PbCdMn2Br8 (space group P2/m)
functional: r2SCAN+U+rVV10
hole mass (along [10−1]): 0.81 m_e
hole mass (along b): 1.4 m_e
hole mass (at 5° from [101]): 3.3 m_e

tetragonal KLiS (space group #129)
functional: DFT (r2SCAN)
hole mass (in the ab plane): 1.1 m_e
hole mass (along c): 25 m_e

rhombohedral NaAg2InCl6 (space group #146)
functional: r2SCAN+rVV10
hole mass (in the ab plane): 4.5 m_e
hole mass (along c): 3.9 m_e

triclinic C12H11NO6 (space group #2)
functional: r2SCAN+rVV10
hole mass (at 18° from the normal to the ac plane): 7.3 m_e
hole mass (at 18° from a): 11 m_e

tetragonal AcTeCl (space group #129)
functional: r2SCAN+rVV10
hole mass (in the ab plane): 1.5 m_e
hole mass (along c): 0.66 m_e

orthorhombic K5Pb3As3 (space group #62)
functional: r2SCAN+rVV10
hole mass (along b): 0.17 m_e
hole mass (along a): 0.92 m_e
hole mass (along c): 6.1 m_e

monoclinic Sr2GeTe4 (space group #11)
functional: r2SCAN+rVV10
hole mass (along b): 0.19 m_e
hole mass (at 5° from the normal to the bc plane): 1.1 m_e
hole mass (at 5° from c): 1.3 m_e

orthorhombic Cs2PdCrS4 (space group #70)
functional: r2SCAN+rVV10
hole mass (along a): 1.1 m_e
hole mass (along b): 3.1 m_e
hole mass (along c): 3.2 m_e

RbKTeF6 (space group P3)
functional: DFT (r2SCAN)
hole mass (in the ab plane): 8.9 m_e
hole mass (along c): 13 m_e

wurtzite lithium bromide (space group #186)
functional: DFT (r2SCAN)
hole mass (in the ab plane): 3.5 m_e
hole mass (along c): 1.1 m_e

triclinic Na6RuF12 (space group #2)
functional: DFT (r2SCAN)
hole mass (at 4° from [10−1]): 39 m_e

triclinic Na2LaHgF8 (space group #2)
functional: DFT (r2SCAN)
hole mass (at 4° from [1−10]): 6.0 m_e
hole mass (at 13° from [11−1]): 16 m_e

Th(C2O4)2·2H2O (space group C2/c)
functional: r2SCAN+rVV10
hole mass (at 11° from c): 4.1 m_e
hole mass (at 11° from the normal to the bc plane): 8.1 m_e
hole mass (along b): 12 m_e

C10H10O4 (space group P-1)
functional: r2SCAN+rVV10
hole mass (at 7° from a): 3.6 m_e
hole mass (at 3° from c): 14 m_e

monoclinic Cu2NiF6 (space group #12)
functional: r2SCAN+U
hole mass (at 8° from [10−1]): 1.4 m_e
hole mass (along b): 4.4 m_e
hole mass (at 3° from [101]): 13 m_e

C2H4O2N2 (space group P21/c)
functional: r2SCAN+rVV10
hole mass (normal to the ab plane): 1.6 m_e
hole mass (along b): 3.5 m_e
hole mass (along a): 11 m_e

orthorhombic Mg14TiVO16 (space group #47)
functional: r2SCAN+U
hole mass (along a): 14 m_e
hole mass (along c): 28 m_e

triclinic C11H12N4O7S (space group #1)
functional: r2SCAN+rVV10
hole mass (at 5° from [110]): 35 m_e

BaCaMgAsP (space group Cmc21)
functional: r2SCAN+rVV10
hole mass (along c): 0.23 m_e
hole mass (along a): 1.1 m_e
hole mass (along b): 1.4 m_e

rhombohedral RbTl2LaCl6 (space group #146)
functional: r2SCAN+rVV10
hole mass (in the ab plane): 2.9 m_e
hole mass (along c): 30 m_e

tetragonal Fr4Mn3F10 (space group #139)
functional: r2SCAN+U
hole mass (in the ab plane): 30 m_e
hole mass (along c): 29 m_e

rhombohedral Rb3B6O10Br (space group #160)
functional: DFT (r2SCAN)
hole mass (in the ab plane): 5.1 m_e
hole mass (along c): 18 m_e

monoclinic Na2BaSi2O6 (space group #4)
functional: DFT (r2SCAN)
hole mass (normal to the bc plane): 2.2 m_e
hole mass (along c): 9.3 m_e
hole mass (along b): 13 m_e

monoclinic Fr3K2H5 (space group #12)
functional: r2SCAN+rVV10
hole mass (at 4° from c): 0.47 m_e
hole mass (along b): 0.99 m_e
hole mass (at 4° from the normal to the bc plane): 1.4 m_e

tetragonal GaCrCl2F (space group #123)
functional: r2SCAN+U
hole mass (in the ab plane): 1.2 m_e

rhombohedral Rb2CdZnCl6 (space group #148)
functional: r2SCAN+rVV10
hole mass (in the ab plane): 1.1 m_e
hole mass (along c): 0.84 m_e

tetragonal HfTaVO6 (space group #102)
functional: r2SCAN+U
hole mass (in the ab plane): 12 m_e
hole mass (along c): 29 m_e

BaMo(PO4)2 (space group C2/m)
functional: r2SCAN+U
hole mass (along b): 6.6 m_e
hole mass (at 10° from the normal to the bc plane): 6.6 m_e
hole mass (at 10° from c): 23 m_e

rhombohedral NaGa3Te5 (space group #155)
functional: r2SCAN+rVV10
hole mass (in the ab plane): 3.2 m_e
hole mass (along c): 0.56 m_e

rhombohedral Tl6SnCl8 (space group #148)
functional: r2SCAN+rVV10
hole mass (in the ab plane): 3.4 m_e
hole mass (along c): 5.3 m_e

tetragonal In2GeIBrCl2 (space group #107)
functional: r2SCAN+rVV10
hole mass (in the ab plane): 0.14 m_e
hole mass (along c): 1.1 m_e

HoAuO3 (space group P21/m)
functional: DFT (r2SCAN)
hole mass (at 3° from [101]): 1.1 m_e
hole mass (along b): 1.1 m_e
hole mass (at 28° from a): 7.2 m_e